Calculated properties

NdLaO$_{3}$ in P3m1, No. 156, (11-20) surface, film thickness 3.8 Å / LDA / net spin moment: 0.6 Bohr magnetons per atom
lithium iron(III) oxide in R-3m, No. 166 / PBEsol / net spin moment: 0.2 Bohr magnetons per atom
pyrochroite H2MnO2 in P-3m1, sheet, 1 layer / rev-vdW-DF2 (remark: not the ground state) / net spin moment: 1.0 Bohr magnetons per atom
MnNa$_{2}$Cl$_{4}$ in Pbam, No. 55 / revPBE / net spin moment: 0.7 Bohr magnetons per atom
Mn$_{2}$CsP$_{2}$ in I4/mmm, No. 139, (101) surface, film thickness 3.6 Å / PBEsol / net spin moment: 1.3 Bohr magnetons per atom
PdNi in R-3m / PBEsol / net spin moment: 0.5 Bohr magnetons per atom
RhCo in R-3m, (11-20) surface, 7.9 Å film / PBE / net spin moment: 1.3 Bohr magnetons per atom
bcc iron, (111) surface, film thickness 4.0 Å / PBEsol / net spin moment: 2.6 Bohr magnetons per atom
tantalum hemicarbide, (10-10)-oriented slab, about 8 Å thick, with vanadium in place of the outermost tantalum / PBE / net spin moment: 0.3 Bohr magnetons per atom
Rb4MoSe4 in P-43m / HSE06@PBE / net spin moment: 0.2 Bohr magnetons per atom
MnLaSi$_{2}$ in Cmcm, No. 63, (001) surface, film thickness 8.1 Å / PBE / net spin moment: 0.6 Bohr magnetons per atom
Co$_{5}$Ge$_{2}$Si$_{3}$ in C2/m, No. 12, (100) surface, film thickness 17.9 Å / r2SCAN / net spin moment: 0.3 Bohr magnetons per atom
Mo4GaS8 in F-43m, (001) surface, 4.9 Å film / PBE / net spin moment: 0.1 Bohr magnetons per atom
MnFeB2, (100) film, about 7 Å thick (on the ordered crystal's own axes) / PBEsol / net spin moment: 0.8 Bohr magnetons per atom
β-cobalt, (110) surface, film thickness 8.6 Å / PBE / net spin moment: 1.7 Bohr magnetons per atom
CsCl-type RhMn, (110) surface, film thickness 16.7 Å / LDA / net spin moment: 1.9 Bohr magnetons per atom
FeNiTlTeS in C2221 / RPBE (remark: not the ground state) / net spin moment: 0.4 Bohr magnetons per atom
CaCo2As2 in I4/mmm, (101) surface, 7.5 Å film / LDA / net spin moment: 0.0 Bohr magnetons per atom
VHfO$_{4}$ in Cmmm, No. 65, (010) surface, film thickness 13.2 Å / r2SCAN / net spin moment: 0.2 Bohr magnetons per atom
NiFe$_{2}$ in C2/m, No. 12, (100) surface, film thickness 6.1 Å / PBEsol / net spin moment: 2.0 Bohr magnetons per atom
Fe$_{3}$VN in P4/mmm, No. 123 / revPBE (remark: doubtful) / net spin moment: 0.8 Bohr magnetons per atom
Ni$_{2}$Fe$_{3}$ in Fmmm, No. 69, (010) surface, film thickness 3.8 Å / PBEsol / net spin moment: 1.9 Bohr magnetons per atom
Au$_{2}$Ti in I4/mmm, No. 139, (001) surface, film thickness 4.2 Å / AM05 / net spin moment: 0.3 Bohr magnetons per atom
TlNiFeTe$_{2}$ in F222, No. 22 / LDA / net spin moment: 0.5 Bohr magnetons per atom